Computed values

crystal  symmetry  functional  energy width ΔE of the hyperbolic window [eV]  mean imaginary part of the interband dielectric function from 800 to 2500 nm
Al₃Ni₅  Cmmm  DFT-r2SCAN  0.00  43
Hf₃B₂Bi  P6₃/mmc  DFT-r2SCAN  0.00  32
GaMn₂Zr₃  P4/mmm  DFT-r2SCAN  0.00  42
AlNi₄Ca₂Ge₃  P4̄m2  DFT-r2SCAN  0.00  36
Cu2Cd Laves phase  P63/mmc  DFT-r2SCAN  0.00  42
GaCuIr  P6̄m2  DFT-r2SCAN  0.00  29
Ga₂Ag₅La  Immm  DFT-r2SCAN  0.00  42
Ni₄Y₃  Cmcm  DFT-r2SCAN  0.00  44
Zn₂Pd₂Mg  P4/mbm  DFT-r2SCAN  0.03  26
Al₃PtPd₂  P4/mmm  DFT-r2SCAN  0.00  6.9
Nb₃TaTi  C2/m  DFT-r2SCAN  0.00  53
Sn₂AuMn  P3̄m1  DFT-r2SCAN  0.00  50
Mg5Pd6Zn  Immm  DFT-r2SCAN  0.00  12
BiAg₃  P6₃/mmc  DFT-r2SCAN  0.00  48
IrMo₃V₄  P4/mmm  DFT-r2SCAN  0.00  59
Ni2Cu5Zn5  C2/m  DFT-r2SCAN  0.00  29